Calculated properties

At the LDA+U level, TaLuYAsO8 in I-4m2 shows a harmonic average of the effective mass of holes over crystal directions of 5.080 m_e.